DFT results

CdZnSe2 in P3m1, (11-20) surface, 8.3 Å film by PBEsol => conduction band minimum below the vacuum level 4.08 eV
Ni2Pt in P-3m1, no. 164, (10-11) face, 10.7 Å thick by PBEsol => WF 5.15 eV
m-HfO2, (001) face, 13.1 Å thick by r2SCAN+D3(BJ) => conduction band minimum below the vacuum level 3.10 eV [experimental value: HfO2 (phase not stated): electron affinity 2.7 eV]
TiNaAsCl in R3m, no. 160 by LDA => E_f -1.00 eV atom⁻¹
low quartz (SiO2), (0001) face, 9.1 Å thick by r2SCAN => conduction band minimum below the vacuum level 4.29 eV [experimental value: SiO2 (amorphous): electron affinity 0.9 eV (298 K)]
TlCsClI in P4mm, no. 99, (110) face, 6.8 Å thick by r2SCAN+D3(BJ) (remark: doubtful: it includes the strain energy of another functional's geometry) => surface formation energy 0.13 J m-2
NbSiAs in P4/nmm, no. 129, (100) face, 7.0 Å thick by LDA (remark: doubtful: it includes the strain energy of another functional's geometry) => surface formation energy 2.21 J m-2
GaBNSb in R3m, no. 160, (11-20) face, 7.0 Å thick by PBEsol => surface formation energy 0.50 J m-2
Bi2Ni2TiMg in R3m, no. 160 by MACE-MPA-0 (machine-learned potential) => bulk modulus 76 GPa
BiSnSbS4, neutral bismuth-on-antimony antisite in a sheet, 28-atom supercell by HSE06@PBE (remark: doubtful) => conduction band minimum below the vacuum level 4.99 eV
CdZnO2 in Pmn21 by PBEsol => mean atomic volume 13.7 Å³/atom
In4Al2Ga6As3Sb9 in Cm, no. 8 by PBEsol => E_f -0.13 eV atom⁻¹